Simulation summary

## S2Sb2Se in R-3m
LDA results
lowest optical phonon at the zone centre (negative if imaginary): 62.50 cm⁻¹

## barium beryllium nitride Ba2BeN2 in I4/mmm, -1.5% strain applied along the [100] axis
PBEsol+D3(BJ) results
lowest optical phonon at the zone centre (negative if imaginary): 57.96 cm⁻¹

## magnesium selenide MgSe2 in R-3m, +3.6% isotropic strain within the (0001) plane
LDA results
lowest optical phonon at the zone centre (negative if imaginary): 76.21 cm⁻¹

## intermetallic BaMgAlSn2 in I-4m2
r2SCAN results
lowest optical phonon at the zone centre (negative if imaginary): 45.23 cm⁻¹

## BaCa2O6Se in R-3
HSE06 results
lowest optical phonon at the zone centre (negative if imaginary): 92.70 cm⁻¹

## H2HfSe in R-3m, -3% isotropic strain within the (0001) plane
rVV10 results
lowest optical phonon at the zone centre (negative if imaginary): 46.92 cm⁻¹

## aluminum tin selenide Al2SnSe in I-42d
LDA results
lowest optical phonon at the zone centre (negative if imaginary): 66.31 cm⁻¹

## Al3Ga3P2Sb4 in P3m1
r2SCAN results
lowest optical phonon at the zone centre (negative if imaginary): 33.03 cm⁻¹